formula  space group  system  method  remark  result
CdZn3S2Se2  P3m1  -  DFT-PBE  doubtful  static permittivity 11
BiSb₃Te₆  -  2D sheet  LAK  -  computed band gap 1.0 eV
CaSe₂  #139  -  PET-MAD-S 1.6+D3(BJ) (machine-learned potential)  without LO-TO splitting  top optical phonon 247 cm-1
NaI  Fm-3m  +1% biaxial strain in the (111) plane  AM05  -  hole mass (harmonic mean over directions) 0.800 m_e; energy relative to the unstrained cell 0.206 meV/atom; mean in-plane stress, positive in tension 0.239 GPa
ordered Sn₀.₅Si₀.₅O₂  #65  at 3 GPa  DFT-r2SCAN  -  hole mass (harmonic mean over directions) 1.355 m_e
CoAl  #166  ε_[11-20] = +1.5%, uniaxial  SevenNet-0 (machine-learned potential)  -  energy relative to the unstrained cell 0.602 meV/atom; uniaxial stress, positive in tension 0.848 GPa
ordered GeS₀.₄Se₀.₂Te₀.₄  #107  -  DFT-PBE  -  energy of formation -0.1 eV/atom
GeGaSb₃Te₇  #156  -  DFT-PBEsol  doubtful: it includes the strain energy of another functional's geometry  energy of formation -0.1 eV/atom